DFT results

[DFT-HSE06] monoclinic ZrO2 [P21/c], La on Zr's site next to Ti on Zr's site, charge -2, spin 1/2, about C1 symmetry, nucleus: Ti with 7 O at 1.92 to 2.66 Å, part of the defect and with the most spin (remark: transition-metal guests' couplings missed their lab check; the orbital term is left out, and may be large): dipolar hyperfine constant T for ⁴⁷Ti (A∥ = a_iso + 2T) = -16.0 MHz
[r2SCAN on HSE06 geometries] rutile titanium dioxide, W-on-Ti substitution (W(Ti)), charge 0, spin 1, about Cs symmetry, nucleus: Ti with 6 O at 1.88 to 2.01 Å, 2.89 Å from the atom with the most spin (remark: hardly checked against measurements for such a metal; the orbital term is left out, and may be large; in a test radical the isotropic part was over 25% off the all-electron value): dipolar hyperfine constant T for ⁴⁷Ti (A∥ = a_iso + 2T) = -0.75 MHz
[PBEsol on HSE06 geometries] aluminum nitride (AlN), Zr–Ti defect pair (Zr(Al)–Ti(Al)), charge +1, spin 1/2, about Cs symmetry, nucleus: Ti with 4 N at 1.94 to 2.07 Å, part of the defect and with the most spin (remark: transition-metal guests' couplings missed their lab check; the orbital term is left out, and may be large): dipolar hyperfine constant T for ⁴⁷Ti (A∥ = a_iso + 2T) = 11.3 MHz
[PBEsol on HSE06 geometries] magnesium oxide (MgO), Ti–Al defect pair (Ti(Mg)–Al(Mg)), charge +1, spin 1, about C2v symmetry, nucleus: Ti with 6 O at 2.14 to 2.17 Å, part of the defect and with the most spin (remark: transition-metal guests' couplings missed their lab check; the orbital term is left out, and may be large): dipolar hyperfine constant T for ⁴⁷Ti (A∥ = a_iso + 2T) = -5.95 MHz
[PBEsol on HSE06 geometries] monoclinic hafnium oxide, Zr–Ti defect pair (Zr(Hf)–Ti(Hf)), charge -1, spin 1/2, about C1 symmetry, nucleus: Ti with 7 O at 2.03 to 2.32 Å, part of the defect and with the most spin (remark: transition-metal guests' couplings missed their lab check; the orbital term is left out, and may be large): dipolar hyperfine constant T for ⁴⁷Ti (A∥ = a_iso + 2T) = 14.9 MHz
[DFT-HSE06] zircon-type hafnium silicate, Ti–B defect pair (Ti(Hf)–B(Si)), charge 0, spin 1/2, about Cs symmetry, nucleus: Ti with 8 O at 1.98 to 2.28 Å, part of the defect, 2.03 Å from the atom with the most spin (remark: transition-metal guests' couplings missed their lab check; a lower, rearranged state exists; the orbital term is left out, and may be large): dipolar hyperfine constant T for ⁴⁷Ti (A∥ = a_iso + 2T) = 0.21 MHz